Computed values

- hexagonal Ba3Ca3GaBi2 in P-62m, hexagonal: r2SCAN+rVV10 calculated density 5.06 g/cm3, ΔE vs. competing phases 5 meV/atom, energy of cohesion 3.21 eV atom⁻¹, DOS at the Fermi level 0.66 per eV per atom